First-principles data

When a random alloy of Hf0.625Mo0.375O2 (space group P21/c) is calculated with r2SCAN meta-GGA, the mean nearest neighbour distances (Hf–O) is 2.14 Å and the mean nearest neighbour distances (Mo–O) is 2.10 Å.
When a random alloy of Fe1.5Ni0.5MnAl (space group I4/mmm) is calculated with r2SCAN meta-GGA, the mean nearest neighbour distances (Ni–Al) is 2.51 Å.
We ran r2SCAN meta-GGA on a randomly mixed alloy of Nb3Te0.75Pb0.25 (space group Pm-3n) and found that its mean nearest neighbour distances (Nb–Te) is 2.95 Å and its mean nearest neighbour distances (Nb–Pb) is 2.98 Å.
When a randomly mixed alloy of Ga1.958Lu0.042O3 (space group C2/m) is calculated with r2SCAN meta-GGA, the mean nearest neighbour distances (Ga–O) is 1.94 Å and the mean nearest neighbour distances (Lu–O) is 2.18 Å.
We ran r2SCAN meta-GGA on a randomly mixed alloy of Hf0.233Ti0.767N (space group Fm-3m) and found that its mean nearest neighbour distances (Hf–N) is 2.19 Å and its mean nearest neighbour distances (Ti–N) is 2.15 Å.
We ran r2SCAN meta-GGA on a randomly mixed alloy of Zn0.625Mg0.375Al2O4 (space group Fd-3m) and found that its mean nearest neighbour distances (Zn–O) is 1.95 Å and its mean nearest neighbour distances (Mg–O) is 1.94 Å.
When a randomly mixed alloy of Sc0.754Y0.246N (space group Fm-3m) is calculated with r2SCAN meta-GGA, the mean nearest neighbour distances (Sc–N) is 2.29 Å and the mean nearest neighbour distances (Y–N) is 2.36 Å.
We ran r2SCAN meta-GGA on a randomly mixed alloy of AgIn0.633Al0.367O2 (space group R-3m) and found that its mean nearest neighbour distances (In–O) is 2.17 Å and its mean nearest neighbour distances (Al–O) is 1.95 Å.
We ran r²SCAN+rVV10 on a randomly mixed alloy of SnS1.487O0.513 (space group P-3m1) and found that its mean nearest neighbour distances (Sn–S) is 2.55 Å and its mean nearest neighbour distances (Sn–O) is 2.14 Å.
We ran r²SCAN+U on a random alloy of Ti1.5Al0.5O3 (space group P-1) and found that its mean nearest neighbour distances (Ti–O) is 2.07 Å and its mean nearest neighbour distances (Al–O) is 1.95 Å.
We ran r2SCAN meta-GGA on a random alloy of TiCrAlC (space group P63/mmc) and found that its mean nearest neighbour distances (Ti–C) is 2.08 Å and its mean nearest neighbour distances (Cr–C) is 2.01 Å.
When a random alloy of Ni0.75Mg0.25Ta2O6 (space group P42/mnm) is calculated with r²SCAN+U, the mean nearest neighbour distances (Ni–O) is 2.09 Å and the mean nearest neighbour distances (Mg–O) is 2.09 Å.
We ran r2SCAN meta-GGA on a random alloy of Sc0.75Lu1.25O3 (space group Ia-3) and found that its mean nearest neighbour distances (Sc–O) is 2.15 Å and its mean nearest neighbour distances (Lu–O) is 2.22 Å.
We ran r²SCAN+rVV10 on a randomly mixed alloy of HfS1.778Se0.222 (space group P-3m1) and found that its mean nearest neighbour distances (Hf–S) is 2.54 Å and its mean nearest neighbour distances (Hf–Se) is 2.66 Å.
When a randomly mixed alloy of NiPt0.25Fe0.75 (space group P4/mmm) is calculated with r2SCAN meta-GGA, the mean nearest neighbour distances (Ni–Pt) is 2.57 Å, the mean nearest neighbour distances (Ni–Fe) is 2.54 Å, the mean nearest neighbour distances (Pt–Pt) is 2.70 Å, the mean nearest neighbour distances (Pt–Fe) is 2.56 Å and the mean nearest neighbour distances (Fe–Fe) is 2.54 Å.
We ran r2SCAN meta-GGA on a randomly mixed alloy of AlP0.923N0.077 (space group F-43m) and found that its mean nearest neighbour distances (Al–P) is 2.37 Å and its mean nearest neighbour distances (Al–N) is 2.00 Å.
We ran r2SCAN meta-GGA on a random alloy of Gd0.625Y0.375TaO4 (space group C2/c) and found that its mean nearest neighbour distances (Gd–O) is 2.39 Å and its mean nearest neighbour distances (Y–O) is 2.37 Å.
When a randomly mixed alloy of In0.896Ga0.104Se (space group R3m) is calculated with r²SCAN+rVV10, the mean nearest neighbour distances (In–In) is 2.78 Å, the mean nearest neighbour distances (In–Ga) is 2.63 Å, the mean nearest neighbour distances (In–Se) is 2.64 Å and the mean nearest neighbour distances (Ga–Se) is 2.47 Å.
We ran r²SCAN+rVV10 on a randomly mixed alloy of GeTe0.756Se0.244 (space group R3m) and found that its mean nearest neighbour distances (Ge–Te) is 2.81 Å and its mean nearest neighbour distances (Ge–Se) is 2.63 Å.
When a random alloy of Ge0.733Cr0.267Te (space group R3m) is calculated with r²SCAN+rVV10, the mean nearest neighbour distances (Ge–Te) is 2.97 Å and the mean nearest neighbour distances (Cr–Te) is 2.88 Å.
When a random alloy of Ni0.25Cu0.75Nb2O6 (space group Pbcn) is calculated with r²SCAN+U, the mean nearest neighbour distances (Ni–O) is 2.08 Å and the mean nearest neighbour distances (Cu–O) is 2.09 Å.
We ran r2SCAN meta-GGA on a randomly mixed alloy of Y1.792In0.208O3 (space group Ia-3) and found that its mean nearest neighbour distances (Y–O) is 2.28 Å and its mean nearest neighbour distances (In–O) is 2.23 Å.
When a random alloy of Ge0.927C0.073 (space group Fd-3m) is calculated with r2SCAN meta-GGA, the mean nearest neighbour distances (Ge–Ge) is 2.45 Å, the mean nearest neighbour distances (Ge–C) is 2.06 Å and the mean nearest neighbour distances (C–C) is 3.42 Å.
When a randomly mixed alloy of Y0.25Gd0.75TiO3 (space group Pnma) is calculated with r²SCAN+U, the mean nearest neighbour distances (Y–O) is 2.44 Å and the mean nearest neighbour distances (Gd–O) is 2.47 Å.
We ran r²SCAN+rVV10 on a randomly mixed alloy of In0.233La0.767Te (space group Fm-3m) and found that its mean nearest neighbour distances (In–Te) is 3.28 Å and its mean nearest neighbour distances (La–Te) is 3.25 Å.
When a randomly mixed alloy of ZnSn0.875Ge0.125P2 (space group I-42d) is calculated with r2SCAN meta-GGA, the mean nearest neighbour distances (Sn–P) is 2.52 Å and the mean nearest neighbour distances (Ge–P) is 2.37 Å.
When a randomly mixed alloy of Co0.5Ir1.5Al9 (space group P21/c) is calculated with r2SCAN meta-GGA, the mean nearest neighbour distances (Co–Al) is 2.46 Å and the mean nearest neighbour distances (Ir–Al) is 2.54 Å.
When a randomly mixed alloy of Hf0.733Zr0.267N (space group Fm-3m) is calculated with r2SCAN meta-GGA, the mean nearest neighbour distances (Hf–N) is 2.26 Å and the mean nearest neighbour distances (Zr–N) is 2.30 Å.
When a randomly mixed alloy of Nb0.5Zr0.5C (space group Fm-3m) is calculated with r2SCAN meta-GGA, the mean nearest neighbour distances (Nb–C) is 2.28 Å and the mean nearest neighbour distances (Zr–C) is 2.32 Å.
When a randomly mixed alloy of Mo0.75Ir0.25O2 (space group P42/mnm) is calculated with r²SCAN+U, the mean nearest neighbour distances (Mo–O) is 2.03 Å and the mean nearest neighbour distances (Ir–O) is 2.01 Å.
We ran r2SCAN meta-GGA on a random alloy of Ga0.75Fe0.25N (space group F-43m) and found that its mean nearest neighbour distances (Ga–N) is 1.95 Å and its mean nearest neighbour distances (Fe–N) is 1.96 Å.
When a randomly mixed alloy of Zr0.75Th0.25Ge2 (space group Cmcm) is calculated with r2SCAN meta-GGA, the mean nearest neighbour distances (Zr–Ge) is 2.95 Å and the mean nearest neighbour distances (Th–Ge) is 3.05 Å.